Simulation summary

We ran r2SCAN on interstitial H near the interface of Al2O3 on In-terminated InP(001) (0.7 Å into the amorphous Al2O3 from interface 2, the lower cation-terminated (001) face of InP against Al2O3, bonded to 1 O at charge +1, bonded to 1 In at charge -1) (remark: one site in one model; one charge is only metastable; includes a wider rearrangement of the stack; the H stays a proton, with its electrons on the stack's own atoms; its depth differs with its charge; the same calculation in HSE06 missed its lab check) and found that its Et − Ev (+1/0), InP is 2.16 eV.